formula, symmetry, system, functional, remark, E_surf [J/m²]
HRbS (1 0 0), No. 63, 9.8 Å thick layer, MS1, doubtful: it includes the strain energy of another functional's geometry, 0.15